When rhombohedral scandium hafnium telluride (ScHfTe3) (#148) is calculated with DFT (r2SCAN), the formation energy from the elements is -1.18 eV/atom.
We ran DFT (r2SCAN) on tetragonal beryllium zirconium oxide (Be3Zr2O7) (#113) and found that its mean atomic volume is 9.2 Å3/atom.